Formula	Method	Remark	Segregation energy from the same defect in bulk IrAl (negative if bound) [eV]
migration of the complex of substitutional Ag and a vacancy on Al sites along the Σ3 (112) symmetric tilt grain boundary about [1$\bar{1}$0] in CsCl-structured IrAl	DFT-r2SCAN	not checked against measurements	-0.32